Simulation summary

1. Sb₄Se₃ [R3̄m]: PET-OMAD-S (machine-learned potential) (remark: without LO-TO splitting) highest Γ-point phonon frequency 181 1/cm
2. AlCuBaH₆ [F4̄3m]: PET-MAD-S 1.6 (machine-learned potential) (remark: without LO-TO splitting) highest Γ-point phonon frequency 1248 1/cm
3. In₂BSbAs₂ [Imm2]: SevenNet-l3i5 (machine-learned potential) (remark: without LO-TO splitting) highest Γ-point phonon frequency 491 1/cm
4. YSc4InN6 [P3m1]: MACE-MPA-0 (machine-learned potential) (remark: without LO-TO splitting) highest Γ-point phonon frequency 600 1/cm
5. Tl₃KI₄ [Cmmm]: DFT-r2SCAN (remark: without LO-TO splitting) highest Γ-point phonon frequency 108 1/cm
6. Ag₄Ni [I4/mmm]: PET-OMat-S (machine-learned potential) (remark: without LO-TO splitting) highest Γ-point phonon frequency 202 1/cm
7. SnAg₅ [R32]: AM05 (remark: without LO-TO splitting) highest Γ-point phonon frequency 180 1/cm
8. Ni₂Fe₇ [P3̄m1]: EAM (force field) (remark: without LO-TO splitting) highest Γ-point phonon frequency 276 1/cm
9. Ni₃Sr₄P [Pmm2]: PET-OMat-S (machine-learned potential) (remark: without LO-TO splitting) highest Γ-point phonon frequency 324 1/cm
10. InSbSeTe2 [R3m]: rev-vdW-DF2 (remark: without LO-TO splitting) highest Γ-point phonon frequency 171 1/cm
11. YRu2NiGa4 [R-3m]: SevenNet-l3i5 (machine-learned potential) (remark: without LO-TO splitting) highest Γ-point phonon frequency 247 1/cm
12. PbNb₅ [Cmmm]: PET-OMat-S (machine-learned potential) (remark: without LO-TO splitting) highest Γ-point phonon frequency 227 1/cm
13. CoW₄Nb₅ [P4/mmm]: DFT-PBEsol (remark: not the ground state; doubtful; without LO-TO splitting) highest Γ-point phonon frequency 261 1/cm
14. ZrSr₂O₂S₂ [I4/mmm]: DFT-PBEsol (remark: without LO-TO splitting) highest Γ-point phonon frequency 470 1/cm
15. AgCo₃Fe [Cmcm]: DFT-PBEsol (remark: without LO-TO splitting) highest Γ-point phonon frequency 278 1/cm
16. ZnAg2SiTe3S [P1]: PET-OMat-S (machine-learned potential) (remark: without LO-TO splitting) highest Γ-point phonon frequency 419 1/cm
17. Rh₂Ru₂WNb [Imm2]: SevenNet-0 (machine-learned potential) (remark: without LO-TO splitting) highest Γ-point phonon frequency 335 1/cm
18. Zn₄Be₃S₅Se₂ [R3m]: MACE-MPA-0 (machine-learned potential) (remark: without LO-TO splitting) highest Γ-point phonon frequency 564 1/cm
19. IrB₂ [Pmmn]: PET-OMat-S (machine-learned potential) (remark: without LO-TO splitting) highest Γ-point phonon frequency 730 1/cm
20. NiSi₂ [Fm3̄m], +1.5% biaxial strain in (001), no Poisson relaxation: WC (remark: without LO-TO splitting) highest Γ-point phonon frequency 325 1/cm
21. Zn₂CaO₃ [Immm]: DFT-PBEsol (remark: without LO-TO splitting) highest Γ-point phonon frequency 628 1/cm
22. C₂H₇N₃O₂ [P1̄], P = 1 GPa: PET-OMAD-S+D3(BJ) (machine-learned potential) (remark: without LO-TO splitting) highest Γ-point phonon frequency 3128 1/cm
23. AlGa₄As₅ [I4̄], +1.5% (001) biaxial strain: MACE-MPA-0 (machine-learned potential) (remark: without LO-TO splitting) highest Γ-point phonon frequency 319 1/cm
24. C₇H₁₀O₅ [P1], P = 4 GPa: r2SCAN+D3(BJ) (remark: doubtful; without LO-TO splitting) highest Γ-point phonon frequency 3223 1/cm
25. MoFePb₂O₆ [Fm3̄m]: MACE-MPA-0 (machine-learned potential) (remark: without LO-TO splitting) highest Γ-point phonon frequency 711 1/cm
26. GaPt₄Mg₃ [P4/mmm]: DFT-r2SCAN (remark: without LO-TO splitting) highest Γ-point phonon frequency 319 1/cm
27. WTiSi₄ [P4/nmm]: MACE-MPA-0 (machine-learned potential) (remark: without LO-TO splitting) highest Γ-point phonon frequency 401 1/cm
28. Pb₃GeO₅ [P4̄3m]: DFT-PBEsol (remark: without LO-TO splitting) highest Γ-point phonon frequency 722 1/cm
29. AlIr₆Zr [P4/mmm]: MACE-MPA-0 (machine-learned potential) (remark: without LO-TO splitting) highest Γ-point phonon frequency 233 1/cm
30. RbKCs₂S₆ [Cm]: PET-OMAD-S (machine-learned potential) (remark: without LO-TO splitting) highest Γ-point phonon frequency 462 1/cm
31. Ni₃FeS₄ [P4̄3m]: MACE-MPA-0 (machine-learned potential) (remark: without LO-TO splitting) highest Γ-point phonon frequency 381 1/cm
32. Zn₄MgSe₅ [I4/mmm]: PET-OMat-S (machine-learned potential) (remark: without LO-TO splitting) highest Γ-point phonon frequency 211 1/cm